Relaxed structures from a DFT study of Ge on Si's site at the Si core of the basal 90° Shockley partial in SiC (P63mc)

They can include metastable forms and reference structures, such as a clean host or a free molecule. Learned potentials proposed many of the starting structures, and made any amorphous part.

The defect in the dipole's cell (C448GeSi447), relaxed in r2SCAN:
896
Lattice="19.5527 -20.1928 -1.5565 17.7566 20.1928 1.5522 0 0 12.3107" pbc="T T T"
C 8.89 -5.503 -0.064
C 17.579 -17.965 -0.014
Si 19.37 -17.343 -0.01
C 19.455 -15.449 -0.011
Si 15.939 -14.795 -0.011
Si 21.243 -14.824 -0.012
C 15.97 -12.905 -0.012
C 21.283 -12.921 -0.014
Si 14.206 -12.273 -0.012
Si 19.512 -12.288 -0.013
Si 24.852 -12.31 -0.021
C 14.205 -10.4 -0.013
C 19.52 -10.396 -0.013
C 24.865 -10.399 -0.016
Si 12.429 -9.789 -0.015
Si 17.742 -9.765 -0.012
Si 23.083 -9.756 -0.013
Si 28.433 -9.762 -0.017
C 12.412 -7.915 -0.02
C 17.72 -7.872 -0.011
C 23.076 -7.845 -0.011
C 28.442 -7.833 -0.01
Si 8.883 -7.352 -0.036
Si 14.171 -7.282 -0.013
Si 19.489 -7.241 -0.011
Si 24.858 -7.199 -0.01
Si 30.235 -7.209 -0.019
C 14.13 -5.405 -0.01
C 19.436 -5.351 -0.009
C 24.83 -5.286 -0.005
C 30.262 -5.293 -0.023
Si 10.644 -4.886 -0.02
Si 5.409 -4.812 -0.022
Si 15.874 -4.748 -0.008
Si 21.201 -4.707 -0.01
Si 32.082 -4.691 -0.013
Si 26.621 -4.619 0.03
C 10.653 -3.055 -0.01
C 5.491 -2.926 -0.02
C 15.773 -2.857 -0.001
C 21.086 -2.811 -0.012
C 32.164 -2.786 -0.017
Si 13.988 -2.254 0.002
Si 3.791 -2.238 0.01
Si 19.265 -2.198 -0.007
Si 24.644 -2.116 0.011
Si 30.375 -2.112 -0.029
C 13.784 -0.366 0.026
C 19.054 -0.313 -0.004
C 36.012 -0.304 -0.006
C 26.569 -2.682 0.092
C 4.055 -0.346 0.07
Si 5.932 0.243 0.121
Si 11.991 0.229 0.069
Ge 27.155 0.519 0.38
Si 9.406 0.204 1.2
C 8.072 -3.027 1.361
Si 25.045 0.539 1.416
C 8.967 2.095 1.412
C 20.232 -17.98 1.532
C 22.119 -15.466 1.528
C 16.807 -15.432 1.527
Si 23.919 -14.851 1.52
Si 18.584 -14.808 1.526
C 13.326 -12.882 1.527
C 18.623 -12.912 1.526
C 23.953 -12.939 1.52
Si 16.856 -12.281 1.526
Si 22.178 -12.296 1.524
C 11.549 -10.409 1.526
C 16.86 -10.398 1.526
C 22.19 -10.395 1.525
C 27.539 -10.41 1.521
Si 9.773 -9.806 1.523
Si 15.084 -9.775 1.526
Si 20.408 -9.762 1.527
Si 25.76 -9.755 1.523
C 9.765 -7.941 1.51
C 15.063 -7.892 1.525
C 20.391 -7.862 1.528
C 25.762 -7.833 1.528
Si 11.53 -7.324 1.525
Si 16.824 -7.256 1.528
Si 22.167 -7.226 1.528
Si 27.549 -7.19 1.533
C 6.257 -5.455 1.515
C 11.509 -5.463 1.528
C 16.772 -5.371 1.53
C 22.119 -5.331 1.53
C 27.558 -5.27 1.546
Si 8.03 -4.876 1.456
Si 13.242 -4.786 1.528
Si 18.526 -4.726 1.53
Si 23.892 -4.677 1.532
Si 29.389 -4.663 1.531
C 2.889 -2.871 1.54
C 13.168 -2.896 1.54
C 18.412 -2.833 1.533
C 23.776 -2.782 1.534
C 29.463 -2.771 1.534
Si 6.373 -2.358 1.525
Si 11.396 -2.31 1.525
Si 16.61 -2.216 1.54
Si 21.938 -2.175 1.531
Si 33.118 -2.175 1.527
C 21.691 -0.293 1.529
C 33.361 -0.282 1.502
Si 19.891 0.328 1.539
Si 35.162 0.336 1.524
Si 29.934 0.389 1.537
C 3.353 2.194 1.55
C 14.381 2.178 1.549
C 19.724 2.221 1.541
Si 5.182 2.796 1.543
Si 10.752 2.757 1.514
Si 16.153 2.822 1.544
Si 21.468 2.866 1.538
Si 31.858 2.893 1.545
C 5.248 4.697 1.534
C 10.687 4.66 1.529
C 16.067 4.712 1.541
C 21.396 4.75 1.544
C 31.921 4.78 1.543
Si 7.056 5.307 1.507
Si 12.469 5.316 1.538
Si 17.837 5.355 1.542
Si 28.426 5.462 1.548
C 7.077 7.229 1.525
C 12.443 7.226 1.539
C 17.798 7.251 1.542
C 23.118 7.284 1.546
C 28.426 7.325 1.542
Si 10.654 7.853 1.536
Si 16.013 7.87 1.542
Si 21.341 7.888 1.543
Si 26.65 7.918 1.548
C 10.658 9.771 1.54
C 16.007 9.764 1.543
C 21.329 9.766 1.542
C 26.644 9.778 1.538
Si 14.229 10.401 1.542
Si 19.558 10.396 1.542
Si 24.867 10.384 1.539
C 14.252 12.308 1.545
C 19.572 12.287 1.543
C 24.866 12.252 1.534
Si 16.041 12.929 1.545
Si 21.347 12.899 1.541
C 16.096 14.823 1.548
C 21.39 14.781 1.542
Si 17.892 15.449 1.548
Si 27.673 -2.108 1.62
C 11.155 -0.421 1.591
C 1.345 -0.317 1.55
C 16.391 -0.331 1.557
Si 3.152 0.302 1.567
Si 14.569 0.285 1.581
C 30.082 2.286 1.559
C 24.909 2.389 1.551
Si 26.662 3.005 1.603
C 26.662 4.857 1.577
Si 23.146 5.405 1.55
C 18.006 17.346 1.554
Si 16.257 17.994 1.552
C 6.745 -0.522 1.757
C 28.192 -0.278 1.801
C 8.277 -0.527 2.47
Si 8.808 -2.357 2.904
Si 8.883 -7.339 3.044
C 8.879 -5.479 3.019
Si 10.618 -4.831 3.048
Si 24.682 -2.124 3.044
C 24.402 -0.24 3.006
C 30.83 -0.249 3.025
Si 7.941 2.719 2.97
C 7.954 4.642 3.025
C 17.576 -17.965 3.066
Si 19.367 -17.341 3.069
C 19.452 -15.448 3.066
Si 15.95 -14.781 3.066
Si 21.241 -14.823 3.065
C 15.977 -12.897 3.066
C 21.282 -12.921 3.063
Si 14.208 -12.277 3.067
Si 19.511 -12.288 3.065
Si 24.854 -12.312 3.057
C 14.207 -10.404 3.066
C 19.52 -10.396 3.066
C 24.866 -10.4 3.062
Si 12.432 -9.794 3.063
Si 17.741 -9.767 3.066
Si 23.084 -9.757 3.064
Si 28.433 -9.762 3.063
C 12.418 -7.925 3.058
C 17.719 -7.874 3.067
C 23.076 -7.846 3.067
C 28.442 -7.833 3.072
Si 14.173 -7.283 3.062
Si 19.488 -7.242 3.067
Si 24.858 -7.201 3.067
Si 30.235 -7.209 3.075
C 14.133 -5.406 3.063
C 19.434 -5.352 3.069
C 24.831 -5.292 3.068
C 30.264 -5.293 3.084
Si 5.41 -4.818 3.064
Si 15.874 -4.746 3.069
Si 21.199 -4.709 3.069
Si 32.089 -4.699 3.074
Si 26.621 -4.626 3.076
C 5.496 -2.94 3.072
C 10.575 -2.936 3.055
C 15.77 -2.853 3.076
C 21.079 -2.816 3.069
C 32.186 -2.804 3.08
C 26.57 -2.696 3.081
Si 3.786 -2.248 3.079
Si 13.979 -2.247 3.084
Si 19.262 -2.199 3.073
Si 30.416 -2.113 3.071
C 13.699 -0.366 3.138
C 3.973 -0.35 3.109
C 19.044 -0.315 3.071
C 36.002 -0.302 3.075
Si 5.766 0.24 3.145
Si 0.505 0.321 3.093
Si 17.245 0.311 3.084
Si 22.546 0.36 3.051
Si 32.57 0.361 3.056
C 6.068 2.131 3.066
C 11.662 2.12 3.085
C 17.069 2.204 3.081
C 22.353 2.247 3.081
C 32.712 2.255 3.077
C 27.527 2.373 3.147
Si 2.487 2.83 3.092
Si 13.452 2.782 3.088
Si 18.824 2.844 3.078
Si 24.069 2.932 3.101
Si 34.486 2.871 3.076
Si 29.277 2.998 3.093
C 13.377 4.681 3.079
C 18.74 4.73 3.08
C 24.029 4.803 3.101
C 29.299 4.851 3.082
Si 9.758 5.279 3.063
Si 15.157 5.335 3.081
Si 20.5 5.374 3.081
Si 31.07 5.437 3.081
Si 25.78 5.451 3.109
C 9.758 7.207 3.073
C 15.122 7.238 3.081
C 20.463 7.263 3.082
C 25.768 7.316 3.092
Si 7.977 7.862 3.068
Si 13.333 7.86 3.08
Si 18.683 7.878 3.081
Si 23.993 7.906 3.085
Si 29.31 7.92 3.082
C 13.332 9.766 3.082
C 18.672 9.765 3.081
C 23.983 9.772 3.079
Si 11.553 10.418 3.08
Si 16.898 10.399 3.082
Si 22.211 10.392 3.08
C 11.569 12.341 3.084
C 16.919 12.297 3.083
C 22.217 12.271 3.079
Si 13.367 12.95 3.083
Si 18.7 12.918 3.083
Si 23.99 12.869 3.073
C 13.412 14.85 3.084
C 18.754 14.808 3.086
Si 20.539 15.427 3.084
Si 15.223 15.466 3.086
C 15.329 17.365 3.088
Si 18.912 17.979 3.094
Si 11.82 0.22 3.186
Si 27.881 0.562 3.466
Si 8.339 0.214 4.292
C 8.058 -3.006 4.495
Si 29.977 0.541 4.482
C 8.796 2.082 4.501
C 20.231 -17.979 4.607
Si 22.037 -17.359 4.61
C 22.119 -15.464 4.602
C 16.804 -15.435 4.605
Si 18.584 -14.81 4.606
Si 23.919 -14.85 4.595
C 13.322 -12.889 4.606
C 18.623 -12.913 4.605
C 23.953 -12.939 4.595
Si 16.856 -12.281 4.606
Si 22.178 -12.296 4.601
C 11.55 -10.409 4.602
C 16.859 -10.397 4.606
C 22.19 -10.395 4.603
C 27.538 -10.411 4.598
Si 9.773 -9.807 4.598
Si 15.084 -9.774 4.604
Si 20.409 -9.761 4.604
Si 25.76 -9.755 4.602
C 9.766 -7.943 4.583
C 15.062 -7.89 4.603
C 20.392 -7.86 4.606
C 25.761 -7.832 4.606
Si 11.528 -7.322 4.588
Si 16.823 -7.256 4.605
Si 22.169 -7.224 4.606
Si 27.545 -7.181 4.612
C 6.258 -5.462 4.596
C 11.507 -5.457 4.581
C 16.771 -5.371 4.608
C 22.125 -5.326 4.607
C 27.535 -5.247 4.625
Si 8.021 -4.867 4.555
Si 13.248 -4.797 4.602
Si 18.525 -4.726 4.608
Si 23.903 -4.671 4.606
Si 29.34 -4.607 4.608
C 2.892 -2.865 4.62
C 13.182 -2.917 4.612
C 18.41 -2.834 4.611
C 23.808 -2.768 4.598
C 29.338 -2.631 4.605
Si 11.415 -2.364 4.625
Si 6.377 -2.299 4.607
Si 16.61 -2.217 4.615
Si 21.948 -2.174 4.602
Si 33.131 -2.175 4.609
C 1.36 -0.317 4.641
C 16.404 -0.331 4.622
C 21.689 -0.294 4.58
C 33.367 -0.283 4.61
Si 14.594 0.287 4.639
Si 19.888 0.328 4.601
Si 35.163 0.337 4.618
Si 25.115 0.387 4.601
C 3.368 2.188 4.634
C 14.397 2.18 4.622
C 19.718 2.22 4.616
C 24.956 2.286 4.631
C 30.143 2.392 4.623
Si 10.683 2.684 4.597
Si 5.202 2.782 4.627
Si 16.16 2.825 4.62
Si 21.46 2.866 4.617
Si 31.893 2.938 4.618
C 10.654 4.619 4.609
C 5.255 4.687 4.614
C 16.072 4.714 4.619
C 21.392 4.751 4.62
C 26.661 4.834 4.648
C 31.941 4.81 4.619
Si 7.063 5.294 4.587
Si 12.452 5.295 4.615
Si 17.84 5.357 4.619
Si 23.139 5.418 4.627
Si 28.425 5.448 4.631
C 7.08 7.221 4.603
C 12.435 7.215 4.617
C 17.799 7.252 4.62
C 23.113 7.292 4.624
C 28.425 7.317 4.623
Si 10.652 7.854 4.613
Si 16.014 7.87 4.619
Si 21.338 7.891 4.621
Si 26.651 7.917 4.626
C 10.657 9.772 4.617
C 16.007 9.765 4.62
C 21.327 9.768 4.619
C 26.644 9.776 4.616
Si 14.23 10.404 4.62
Si 19.557 10.397 4.62
Si 24.868 10.386 4.616
C 14.251 12.311 4.622
C 19.571 12.287 4.621
C 24.867 12.256 4.611
Si 16.041 12.93 4.622
Si 21.346 12.898 4.619
C 16.096 14.824 4.625
C 21.389 14.779 4.621
Si 17.892 15.451 4.625
C 18.005 17.349 4.632
Si 16.254 17.994 4.629
Si 27.379 -2.067 4.674
C 6.594 -0.402 4.687
Si 3.18 0.298 4.666
Si 26.668 2.973 4.673
C 11.024 -0.534 4.835
C 26.888 -0.235 4.806
C 9.482 -0.554 5.512
Si 8.974 -2.386 5.969
C 17.58 -17.965 6.142
Si 19.37 -17.343 6.146
C 19.455 -15.449 6.144
Si 15.939 -14.795 6.144
Si 21.243 -14.824 6.143
C 15.97 -12.905 6.143
C 21.283 -12.921 6.141
Si 14.206 -12.274 6.143
Si 19.512 -12.288 6.143
Si 24.852 -12.311 6.134
C 14.204 -10.401 6.142
C 19.52 -10.396 6.143
C 24.865 -10.399 6.14
Si 12.429 -9.789 6.14
Si 17.742 -9.765 6.143
Si 23.083 -9.757 6.142
Si 28.433 -9.763 6.138
C 12.412 -7.915 6.135
C 17.72 -7.873 6.144
C 23.075 -7.846 6.145
C 28.443 -7.834 6.145
Si 8.883 -7.352 6.119
Si 14.171 -7.282 6.142
Si 19.489 -7.241 6.145
Si 24.858 -7.2 6.145
Si 30.235 -7.208 6.137
C 8.89 -5.503 6.091
C 14.13 -5.405 6.145
C 19.436 -5.351 6.146
C 30.262 -5.29 6.133
Si 10.644 -4.886 6.135
Si 5.409 -4.812 6.133
Si 15.874 -4.748 6.148
Si 21.2 -4.707 6.145
Si 32.083 -4.691 6.143
C 10.653 -3.055 6.145
C 5.491 -2.926 6.136
C 21.084 -2.812 6.143
C 32.165 -2.785 6.139
Si 19.264 -2.198 6.148
Si 30.377 -2.109 6.127
C 24.23 -0.262 6.102
C 30.651 -0.218 6.083
Si 22.486 0.35 6.129
Si 32.501 0.37 6.126
C 11.689 2.121 6.141
Si 7.952 2.723 6.089
C 7.957 4.645 6.124
Si 9.759 5.282 6.143
Si 7.977 7.862 6.145
C 24.829 -5.288 6.151
Si 26.619 -4.621 6.185
C 15.773 -2.857 6.155
C 26.563 -2.687 6.245
Si 13.988 -2.254 6.157
Si 3.791 -2.238 6.165
Si 24.641 -2.117 6.166
C 13.784 -0.366 6.181
C 4.055 -0.346 6.226
C 19.052 -0.313 6.151
C 36.013 -0.304 6.151
Si 11.99 0.229 6.225
Si 0.5 0.322 6.167
Si 17.239 0.311 6.164
C 6.099 2.14 6.182
C 17.067 2.204 6.161
C 22.344 2.246 6.151
C 32.7 2.256 6.156
C 27.513 2.353 6.225
Si 13.465 2.794 6.152
Si 18.823 2.841 6.158
Si 24.063 2.935 6.153
Si 29.268 2.947 6.176
Si 34.482 2.867 6.158
C 13.382 4.688 6.154
C 18.74 4.729 6.159
C 24.026 4.804 6.158
C 29.292 4.821 6.168
Si 15.16 5.338 6.156
Si 20.499 5.373 6.16
Si 25.781 5.444 6.18
Si 31.063 5.425 6.159
C 9.759 7.21 6.151
C 15.124 7.24 6.157
C 20.462 7.262 6.16
C 25.769 7.311 6.166
Si 13.334 7.859 6.155
Si 18.682 7.878 6.159
Si 23.993 7.904 6.162
Si 29.31 7.921 6.159
C 13.334 9.764 6.157
C 18.672 9.765 6.159
C 23.983 9.771 6.156
Si 11.555 10.413 6.158
Si 16.898 10.399 6.159
Si 22.211 10.391 6.158
C 11.575 12.33 6.162
C 16.919 12.297 6.161
C 22.217 12.27 6.157
Si 13.37 12.947 6.163
Si 18.7 12.918 6.161
Si 23.991 12.866 6.152
C 13.419 14.846 6.167
C 18.754 14.809 6.163
Si 20.54 15.43 6.162
Si 15.226 15.465 6.165
C 15.337 17.363 6.169
Si 18.914 17.98 6.174
Si 5.932 0.243 6.277
Si 27.167 0.537 6.528
Si 9.406 0.204 7.356
C 8.072 -3.027 7.517
Si 8.03 -4.876 7.611
Si 25.073 0.535 7.559
C 8.967 2.095 7.567
C 20.232 -17.98 7.688
C 22.119 -15.466 7.683
C 16.806 -15.433 7.682
Si 23.919 -14.851 7.676
Si 18.584 -14.809 7.681
C 13.326 -12.882 7.683
C 18.623 -12.912 7.681
C 23.953 -12.94 7.675
Si 16.856 -12.281 7.681
Si 22.178 -12.296 7.679
C 11.549 -10.409 7.68
C 16.86 -10.398 7.681
C 22.19 -10.395 7.681
C 27.539 -10.41 7.676
Si 9.773 -9.806 7.678
Si 15.084 -9.776 7.681
Si 20.408 -9.762 7.682
Si 25.76 -9.756 7.679
C 9.765 -7.941 7.665
C 15.063 -7.892 7.68
C 20.391 -7.862 7.683
C 25.762 -7.834 7.683
Si 11.53 -7.324 7.68
Si 16.824 -7.256 7.683
Si 22.166 -7.227 7.683
Si 27.549 -7.191 7.688
C 6.257 -5.455 7.67
C 11.509 -5.463 7.683
C 16.772 -5.371 7.686
C 22.118 -5.332 7.685
C 27.558 -5.272 7.699
Si 13.242 -4.786 7.684
Si 18.526 -4.726 7.686
Si 23.891 -4.678 7.687
Si 29.385 -4.658 7.687
C 2.89 -2.871 7.696
C 13.168 -2.896 7.696
C 18.412 -2.833 7.688
C 23.773 -2.784 7.688
C 29.456 -2.761 7.687
Si 6.373 -2.358 7.68
Si 11.396 -2.31 7.68
Si 16.609 -2.216 7.696
Si 21.936 -2.176 7.686
Si 33.118 -2.174 7.683
C 11.155 -0.421 7.746
C 1.346 -0.317 7.706
C 16.39 -0.331 7.712
C 21.686 -0.293 7.682
C 33.362 -0.282 7.659
Si 3.153 0.302 7.722
Si 14.569 0.285 7.737
Si 19.889 0.328 7.693
Si 35.163 0.336 7.681
Si 29.93 0.394 7.679
C 3.353 2.194 7.705
C 14.381 2.178 7.704
C 19.723 2.221 7.696
C 30.083 2.288 7.713
C 24.909 2.387 7.705
Si 5.182 2.796 7.698
Si 10.752 2.757 7.669
Si 16.153 2.822 7.7
Si 21.467 2.866 7.694
Si 31.858 2.894 7.699
C 5.248 4.697 7.689
C 10.687 4.66 7.685
C 16.067 4.712 7.697
C 21.395 4.75 7.699
C 26.664 4.849 7.727
C 31.921 4.78 7.698
Si 7.056 5.307 7.662
Si 12.469 5.315 7.693
Si 17.837 5.355 7.697
Si 23.145 5.405 7.705
Si 28.425 5.459 7.703
C 7.077 7.229 7.681
C 12.443 7.226 7.695
C 17.798 7.251 7.697
C 23.118 7.284 7.702
C 28.425 7.324 7.697
Si 10.654 7.853 7.692
Si 16.013 7.87 7.697
Si 21.341 7.888 7.699
Si 26.65 7.918 7.702
C 10.658 9.771 7.696
C 16.007 9.764 7.698
C 21.328 9.766 7.697
C 26.644 9.778 7.692
Si 14.229 10.401 7.698
Si 19.558 10.396 7.698
Si 24.867 10.384 7.694
C 14.252 12.308 7.701
C 19.572 12.287 7.699
C 24.866 12.252 7.689
Si 16.041 12.929 7.701
Si 21.347 12.899 7.696
C 16.097 14.823 7.704
C 21.39 14.781 7.697
Si 17.893 15.449 7.704
C 18.006 17.346 7.71
Si 16.258 17.994 7.707
Si 27.662 -2.096 7.759
Si 26.661 2.993 7.754
C 6.745 -0.522 7.912
C 28.16 -0.241 7.882
C 8.277 -0.527 8.626
Si 8.808 -2.357 9.06
C 24.393 -0.24 9.148
Si 7.941 2.719 9.126
C 17.574 -17.965 9.221
Si 19.366 -17.342 9.224
C 19.452 -15.448 9.221
Si 15.949 -14.782 9.222
Si 21.241 -14.823 9.22
C 15.977 -12.897 9.221
C 21.281 -12.921 9.219
Si 14.209 -12.276 9.223
Si 19.51 -12.288 9.221
Si 24.854 -12.312 9.212
C 14.207 -10.403 9.221
C 19.52 -10.396 9.221
C 24.866 -10.4 9.218
Si 12.432 -9.793 9.219
Si 17.741 -9.767 9.221
Si 23.084 -9.757 9.22
Si 28.433 -9.762 9.218
C 12.418 -7.925 9.214
C 17.719 -7.874 9.222
C 23.076 -7.847 9.222
C 28.442 -7.833 9.228
Si 8.883 -7.339 9.2
Si 14.173 -7.283 9.217
Si 19.488 -7.242 9.223
Si 24.858 -7.202 9.222
Si 30.235 -7.208 9.229
C 8.879 -5.479 9.174
C 14.133 -5.406 9.218
C 19.434 -5.352 9.225
C 24.83 -5.292 9.223
C 30.263 -5.291 9.238
Si 5.41 -4.818 9.219
Si 10.618 -4.831 9.203
Si 15.874 -4.746 9.225
Si 21.199 -4.709 9.224
Si 32.088 -4.698 9.229
Si 26.621 -4.627 9.226
C 5.497 -2.94 9.227
C 10.575 -2.936 9.21
C 15.77 -2.853 9.232
C 21.079 -2.816 9.225
C 32.183 -2.803 9.233
C 26.569 -2.699 9.225
Si 3.786 -2.248 9.235
Si 13.979 -2.247 9.239
Si 19.262 -2.199 9.228
Si 24.68 -2.122 9.196
Si 30.413 -2.113 9.225
C 19.044 -0.315 9.227
C 36.002 -0.303 9.231
C 30.817 -0.249 9.174
Si 0.504 0.321 9.249
Si 17.245 0.311 9.24
Si 22.545 0.359 9.2
Si 32.562 0.36 9.209
C 6.068 2.131 9.221
C 11.662 2.12 9.24
C 17.069 2.204 9.236
C 22.352 2.247 9.235
C 32.71 2.255 9.232
Si 2.487 2.83 9.247
Si 13.452 2.782 9.244
Si 18.824 2.844 9.233
Si 34.485 2.87 9.232
Si 29.277 2.999 9.248
C 7.954 4.642 9.18
C 13.377 4.681 9.235
C 18.74 4.73 9.235
C 29.3 4.852 9.237
Si 9.758 5.279 9.219
Si 15.157 5.335 9.237
Si 20.5 5.374 9.237
Si 31.07 5.437 9.237
C 9.758 7.207 9.229
C 15.122 7.238 9.236
C 20.463 7.263 9.237
C 25.768 7.315 9.244
Si 7.978 7.862 9.223
Si 13.333 7.86 9.236
Si 18.683 7.878 9.236
Si 23.993 7.906 9.24
Si 29.31 7.92 9.237
C 13.332 9.766 9.237
C 18.672 9.765 9.236
C 23.983 9.772 9.234
Si 11.553 10.418 9.235
Si 16.898 10.399 9.237
Si 22.211 10.391 9.235
C 11.569 12.342 9.239
C 16.919 12.297 9.239
C 22.217 12.271 9.235
Si 13.367 12.95 9.238
Si 18.7 12.918 9.239
Si 23.99 12.869 9.228
C 18.754 14.808 9.241
C 13.413 14.85 9.24
Si 20.539 15.427 9.239
Si 15.223 15.466 9.242
C 15.33 17.365 9.244
Si 18.912 17.979 9.249
C 13.699 -0.365 9.294
C 3.973 -0.35 9.264
Si 5.766 0.24 9.3
Si 11.82 0.22 9.341
C 27.526 2.379 9.299
Si 24.069 2.931 9.254
C 24.029 4.802 9.255
Si 25.781 5.45 9.259
Si 27.874 0.564 9.581
Si 8.339 0.214 10.447
C 8.058 -3.006 10.65
Si 29.963 0.539 10.632
C 9.766 -7.944 10.738
Si 11.528 -7.322 10.744
C 11.507 -5.457 10.736
Si 8.021 -4.867 10.71
C 21.689 -0.293 10.733
Si 25.107 0.384 10.738
C 8.796 2.082 10.657
Si 7.063 5.294 10.742
C 20.23 -17.979 10.762
Si 22.037 -17.359 10.765
C 22.119 -15.464 10.758
C 16.804 -15.435 10.761
Si 18.583 -14.81 10.761
Si 23.919 -14.85 10.751
C 13.324 -12.886 10.762
C 18.622 -12.913 10.76
C 23.953 -12.939 10.751
Si 16.856 -12.281 10.761
Si 22.178 -12.296 10.756
C 11.55 -10.408 10.758
C 16.859 -10.397 10.761
C 22.19 -10.395 10.759
C 27.538 -10.411 10.754
Si 9.773 -9.807 10.753
Si 15.084 -9.774 10.759
Si 20.409 -9.761 10.76
Si 25.76 -9.755 10.757
C 15.062 -7.89 10.758
C 20.393 -7.86 10.761
C 25.76 -7.831 10.761
Si 16.824 -7.256 10.761
Si 22.17 -7.223 10.761
Si 27.544 -7.18 10.767
C 6.258 -5.462 10.751
C 16.771 -5.371 10.763
C 22.125 -5.325 10.762
C 27.534 -5.246 10.778
Si 13.248 -4.797 10.758
Si 18.526 -4.726 10.764
Si 23.904 -4.67 10.76
Si 29.34 -4.608 10.763
C 2.892 -2.865 10.776
C 13.182 -2.917 10.767
C 18.411 -2.834 10.767
C 23.81 -2.766 10.753
C 29.337 -2.634 10.759
Si 11.415 -2.364 10.78
Si 6.377 -2.299 10.763
Si 16.611 -2.217 10.771
Si 21.949 -2.173 10.757
Si 33.128 -2.175 10.764
Si 27.378 -2.077 10.817
C 6.594 -0.403 10.842
C 1.36 -0.318 10.796
C 16.404 -0.331 10.778
C 33.36 -0.283 10.764
Si 3.18 0.298 10.821
Si 14.595 0.287 10.794
Si 19.889 0.328 10.756
Si 35.159 0.336 10.773
C 3.368 2.188 10.789
C 14.397 2.18 10.777
C 19.719 2.22 10.771
C 24.958 2.284 10.784
C 30.14 2.39 10.777
Si 10.683 2.684 10.753
Si 5.202 2.782 10.782
Si 16.161 2.825 10.775
Si 21.461 2.866 10.771
Si 31.891 2.936 10.773
Si 26.667 2.984 10.823
C 10.654 4.619 10.764
C 5.255 4.687 10.769
C 16.072 4.714 10.774
C 21.393 4.751 10.775
C 26.66 4.842 10.799
C 31.94 4.809 10.774
Si 12.452 5.295 10.77
Si 17.84 5.357 10.774
Si 23.14 5.418 10.781
Si 28.426 5.451 10.786
C 7.08 7.221 10.758
C 12.435 7.215 10.772
C 17.799 7.251 10.775
C 23.114 7.292 10.779
C 28.426 7.319 10.778
Si 10.652 7.854 10.768
Si 16.014 7.87 10.774
Si 21.339 7.891 10.776
Si 26.651 7.916 10.78
C 10.657 9.772 10.772
C 16.007 9.765 10.775
C 21.327 9.768 10.774
C 26.644 9.776 10.77
Si 14.23 10.404 10.775
Si 19.557 10.397 10.775
Si 24.868 10.386 10.772
C 14.252 12.311 10.777
C 19.571 12.287 10.777
C 24.867 12.256 10.766
Si 16.041 12.93 10.778
Si 21.346 12.898 10.775
C 16.096 14.824 10.78
C 21.389 14.779 10.776
Si 17.892 15.451 10.781
C 18.005 17.349 10.787
Si 16.254 17.994 10.785
C 26.866 -0.261 10.887
C 11.025 -0.534 10.99
C 9.482 -0.554 11.667
Si 8.974 -2.386 12.124
C 30.638 -0.219 12.24
Si 7.952 2.723 12.245
C 24.232 -0.259 12.256
Si 0.5 0.322 12.322
Si 17.24 0.311 12.32
Si 22.486 0.351 12.281
Si 32.495 0.369 12.282
C 6.099 2.14 12.338
C 11.689 2.121 12.296
C 17.067 2.204 12.317
C 22.345 2.246 12.305
C 32.698 2.255 12.311
Si 13.465 2.794 12.307
Si 18.824 2.841 12.313
Si 24.065 2.935 12.307
Si 34.481 2.867 12.313
Si 29.273 2.957 12.331
C 7.957 4.645 12.28
C 13.382 4.688 12.31
C 18.74 4.729 12.314
C 24.028 4.804 12.313
C 29.297 4.828 12.324
Si 9.759 5.282 12.298
Si 15.16 5.338 12.311
Si 20.5 5.373 12.315
Si 25.782 5.446 12.335
Si 31.065 5.429 12.315
C 9.758 7.21 12.306
C 15.124 7.24 12.312
C 20.463 7.262 12.315
C 25.769 7.313 12.322
Si 7.977 7.862 12.3
Si 13.334 7.859 12.31
Si 18.683 7.878 12.314
Si 23.993 7.905 12.317
Si 29.311 7.922 12.314
C 13.334 9.764 12.312
C 18.672 9.765 12.314
C 23.983 9.771 12.312
Si 11.555 10.413 12.312
Si 16.898 10.399 12.315
Si 22.211 10.391 12.313
C 11.575 12.33 12.316
C 16.919 12.297 12.316
C 22.217 12.27 12.312
Si 13.369 12.947 12.318
Si 18.7 12.918 12.316
Si 23.991 12.866 12.307
C 13.418 14.846 12.321
C 18.754 14.809 12.318
Si 20.54 15.43 12.318
Si 15.226 15.465 12.32
C 15.336 17.363 12.324
Si 18.914 17.98 12.329
C 27.516 2.412 12.378
